Simulation summary

GaLu3O6 (R3) | r2SCAN | average volume per atom 12.6 Å³ per atom
lanthanum scandium aluminum oxide (La$_2$ScAlO$_6$) (P4/mmm, no. 123), external pressure of 2 GPa | CHGNet 0.3.0 (machine-learned potential) | average volume per atom 12.2 Å³ per atom